Calculated properties

r2SCAN ΔSCF on r2SCAN+rVV10 geometries gives a surface Ru atom (bonded to 6 Al and 4 Ru, and to N of the adsorbate; 0.2 Å above the adsorbate-free surface's top heavy atom) beside intact adsorbed HNEt2 on bare RuAl (110) substrate (adsorption density 1.00 nm⁻²) (remark: its lab check passed, but had no case like this; its calibration, in a metal, may not carry over) a binding energy of the Ru 3d5/2 photoemission line (zero at the Fermi level, calibrated using one measured line) of 278.84 eV.

r2SCAN+rVV10 predicts that wurtzite GaN with 12.5% Zn and 12.5% Hf on the cation sublattice (single-domain, fully relaxed Ga₃₆Zn₆Hf₆N₄₈ supercell, one special quasi-random structure) (remark: this method missed its lab check) has a piezoelectric coefficient d33 of 7.5 pm/V, a piezoelectric coefficient d31 of -3.2 pm/V, a piezoelectric coefficient d15 of -3.4 pm/V and a clamped-film piezoelectric coefficient d33,f along c of 5.04 pm/V.

HSE06+rVV10 on r2SCAN+rVV10 geometries gives one Co atom on free-standing pristine monolayer GaS (where it lands, in a periodic sheet of 64 atoms) an ε_HOMO relative to E_vac on the atom's side of -6.14 eV and a LUMO energy referenced to vacuum at the atom-bearing face of -3.97 eV.

r2SCAN gives S on the Mo site at the coincidence interface between tetragonal MoSi₂(110) and N-terminated TiN(111) (most stable site, solute coverage 1 atom per 0.71 nm², 4:9 coincidence cell, 0.1° rotation, TiN strained 0.9% and 0.6%) (remark: an idealized interface, with no sites tried inside the TiN) a closest S-Si separation at the solute atom of 2.21 Å, a closest S-Mo separation at the solute atom of 2.53 Å, a closest S-N separation at the solute atom of 2.60 Å, a net Bader charge of the S solute of -1.23 e and a volume of the Voronoi polyhedron around the S solute of 15.2 Å^3.

r2SCAN with semicore states gives an O atom (bonded to 3 Ga at 1.82 to 2.04 Å) in In-Ga-O in the amorphous phase (In:Ga at. ratio 1:5) (quenched, defect-free, sample ID 1) (remark: such values missed their lab check; a learned potential made the glass) a ¹⁷O quadrupole coupling constant (C_Q) of 5.77 MHz.

ωB97M-V//ωB97X-D3(BJ) gives the gas-phase dissociative ionization e⁻ + Zn(OtBu)2 → Zn(OtBu)⁺ + OtBu + 2 e⁻ (remark: not checked against measurements) a 0 K thermochemical threshold energy of 11.72 eV.

r2SCAN+rVV10 predicts that the band of the Si-O stretch of OH bonded to Si (mixed with the bend of OH bonded to Si; one mode per cell) at the reacting site after the step O-HfCl3* + H2O → O-HfCl2(OH)* + HCl (earlier: HfCl4 binds at O-H and loses Cl as HCl) on hydroxylated (101) face of α-cristobalite SiO₂ with 4.9 OH nm⁻² present as single silanols (lateral cell size 1.6 nm²) (remark: the product may have lower forms) has a ⟨d⟩ of the stretching bonds of 1.614 Å, a bond-projected interatomic force constant in Cartesian coordinates of 28.0 eV/Å² and a fraction of the band's vibrational character from the assigned motion of 43 %.

HSE06 on r2SCAN geometries predicts that an O atom (bonded to 1 In, 1 Ga and 1 Zn; 3.19 Å from the defect) at interstitial H (charge -1; as a hydroxyl; nearest metals Ga at 2.4 Å, In at 2.5 Å, Zn at 2.7 Å, In at 2.9 Å and In at 3.0 Å) in InGaZnO₄ in a low-density amorphous state at 4.75 g/cm³ (remark: such values missed their lab check; a learned potential made the glass; metals trap two of the electrons, and in HSE06 such forms are almost never as stable as charge +1) has a ¹⁷O quadrupole coupling constant (C_Q) of 4.68 MHz.

PBE0-D3(BJ)//ωB97X-D3(BJ) predicts that gaseous CoH2Cl (name: chlorodihydridocobalt) (remark: not checked against measurements) has a VDE (anion) of 3.35 eV.

PBE0-D3(BJ)/SMD//B3LYP-D4 gives the aqueous cleavage of the Si-O bond of SiH2(OH)-OSiH3 (a cluster model of hydrogen silsesquioxane) by water (helped by H3PO4) (3 extra explicit H2O, [etchant] = 1 M, direct, adduct-free alternative to the lowest pathway found) (remark: this method missed its lab check) a ΔG‡ at 25 °C (maximum rise in G from the reactants or any prior minimum) of 74.4 kJ/mol.

DD-PBE0 on HSE06 geometries predicts that the Zn interstitial (Znᵢ) in c-Si (charge +1, spin 1/2, about Td symmetry, nucleus: Si with 4 Si at 2.35 to 2.36 Å, 4.54 Å from the atom with the most spin, mean of 12 alike) (remark: probably depends on the cell's size; the isotropic part lacks core polarization) has an isotropic hyperfine interaction with the ²⁹Si nucleus of -2.50 MHz and an anisotropic part b of the silicon-29 hyperfine interaction (where A∥ = a + 2b) of -0.92 MHz.

RPBE on rescaled r2SCAN geometries predicts that a free-standing 1.52 nm diameter [100] nanowire of Nb in Im-3m (33 atoms per repeat) (remark: not checked against measurements) has a formation energy per atom relative to the parent bulk crystal at 0 K of 0.629 eV/atom and an excess energy per unit nominal surface area at 0 K of 2.07 J m-2.

HISS gives Cl_i in amorphous Ga₂O₃ (EF = E_CBM, with respect to ½Cl₂, site geometry at charge -1: chloride ion, d(Cl–Ga) = 2.24 and 2.67 Å) (remark: a learned potential made the glass; not checked against measurements; one site in one model) an energy of formation for charge state -1 of -1.81 eV.

BEEF-vdW on rev-vdW-DF2 geometries gives an ordered monolayer of the thiol C12H10S (R-SH → RS* + ½ H2, R = biphenyl-4-yl) on bare TiN(100) (4.48 molecules per nm², 2 per cell) (remark: not checked against measurements) a reaction energy per molecule relative to the uncoated surface and gas-phase molecules (negative = favorable) of -1.10 eV and a φ (uncoated substrate) of 3.14 eV.

B2GP-PLYP-D3(BJ)//ωB97X-D3(BJ) gives the gas-phase dissociative ionization e⁻ + SnMe3Et → SnMe3⁺ + C2H5 + 2 e⁻ (remark: not checked against measurements) a 0 K thermochemical threshold energy of 9.05 eV.

PBEsol gives wurtzite AlN with 4.17% Ga and 4.17% La on the cation sublattice (relaxed lattice parameters and positions (zero stress), one Al₄₄Ga₂La₂N₄₈ SQS, no configurational averaging) (remark: not checked against measurements) an a-axis lattice constant of 3.151 Å and a lattice constant c of 5.047 Å.

HSE06-D3(BJ)//r2SCAN+rVV10 gives the reaction CH3* + H* → CH4(g) (recombinative desorption) at two neighbouring top atoms (Ga-CH3 and Ga-H) on GaN(0001) with co-adsorbed H on surrounding sites (θ_H = 0.75 ML, cell area 1.05 nm²) (remark: not checked against measurements) a reaction energy including product desorption of 2.28 eV, a ΔE_rxn (adsorbed products, before desorption) of 2.08 eV and a desorption energy of the gaseous product of 0.20 eV.

B2GP-PLYP-D3(BJ)//ωB97X-D3(BJ) predicts that the gas-phase dissociation SnHMe3 → SnHMe2 + CH3 (remark: not checked against measurements) has a bond dissociation energy at 0 K of 2.90 eV.

optB88-vdW//r2SCAN+rVV10 gives the reaction Hf(NEtMe)4 → Hf(NEtMe)3* + NEtMe* (Hf(NEtMe)4 = tetrakis(ethylmethylamido)hafnium) on bare W(110) (1.13 nm² cell) (remark: r2SCAN+rVV10 missed its lab check on barriers; crowded by its periodic images) a surface reaction barrier starting from the adsorbed state of 0.52 eV and an apparent activation energy relative to the separated reactants of -2.68 eV.

PBE0-D3(BJ) predicts that the gas-phase reaction NCCHO → HCN + CO (remark: not checked against measurements) has a molar reaction enthalpy at 298 K of 6.9 kJ/mol and an entropy of reaction at 298 K and 1 bar of 128 J/(mol K).

rev-vdW-DF2//r2SCAN+rVV10 predicts that the reaction Ru(dmbd)(CO)3 → C9H9O3Ru* + H* (by C-H scission; Ru(dmbd)(CO)3 = tricarbonyl(2,3-dimethylbutadiene)ruthenium) at a full inhibitor layer of 3-hexyne (bound by hexyne → C6H9* + ½ H2; 3.2 per nm²), less one molecule per cell, on clean (0001) facet of Ru (lateral cell area: 1.57 nm²) (remark: not checked against measurements) has an apparent activation energy relative to the separated reactants of 1.00 eV, a surface reaction barrier starting from the adsorbed state of 1.46 eV and an ETS(inhibited) − ETS(uninhibited), each at its best site of 4.18 eV.

rev-vdW-DF2 predicts that the Al₃V (112) surface in I4/mmm (axes: 3.8 × 3.8 × 8.3 Å) (remark: not checked against measurements) has a γ_surf of 1.71 J m-2.

r2SCAN predicts that a Ga atom occupying an Al lattice site (Ga_Al) in wurtzite AlN in P6₃mc (charge-neutral) has a Ga self-force constant along the softest principal axis of 18.9 eV/Å², an intermediate principal value of the onsite force-constant tensor Φii of the gallium atom of 20.6 eV/Å² and a Ga self-force constant along the stiffest principal axis of 20.6 eV/Å².

r2SCAN-D4/SMD//B3LYP-D4 predicts that acid hydrolysis of the Ga–As bond in the GaAs cluster model Ga(OH)₂(H₂O)-AsH₂ by aqueous H₃O⁺ (1 M etchant, +4 explicit H2O, hydrolytic cleavage) (remark: this method missed its lab check; no saddle was found, so a constrained structure stands in for it; in ωB97M-V/SMD it lies below a neighboring minimum, so is no barrier from that side; includes the metal's uptake of water; the metal may hold too few waters) has a ΔG of TS2 vs. separated reactants (Ga–As cleavage, 25 °C) of -1.4 kJ/mol.